Computed values

ZnSnF6 (Fm-3m) | hybrid DFT (HSE06) | Nv*K* (electrons, HSE06): 1 | effective mass m* of electrons along the axis of smallest mass from the HSE06 hybrid functional: 0.47 m_e | me* (HSE06, heaviest direction): 0.47 m_e | assured Fermi surface complexity factor for electrons from HSE06: 1 | assured electron density-of-states effective mass (HSE06): 0.46 m_e